DFT results

r2SCAN+rVV10, against HSE06's band edges predicts that interstitial H in In6AsP5 [P3m1, no. 156] has a defect's donor level, below the conduction-band bottom of 0.21 eV, a defect's acceptor level, above the valence-band top of 0.95 eV, a defect's deepest level, from the nearer band edge of 0.21 eV and a formation energy of interstitial H⁺ at the valence-band top of 1.12 eV.